Simulation summary

| compound | symmetry | theory | average volume per atom [Å³/atom] |
|---|---|---|---|
| trigonal SrMgAsH | #156 | r2SCAN | 20.4 |